Calculated properties

formula & symmetry & method & remark & hole mass (harmonic mean over directions) [m_e] \\
\hline
InGa$_{2}$AlO$_{6}$ & R3, #146 & PBE+D4 & doubtful & 1.646 \\